Computed values

compound & symmetry & system & functional & energy of formation [eV] \\
\hline
tetragonal scandium bismuth selenide ScBiSe & P4/nmm, no. 129 & neutral O at an interstitial site, 24-atom cell, from the pure elements & MACE-MPA-0 (machine-learned potential) & -3.7 \\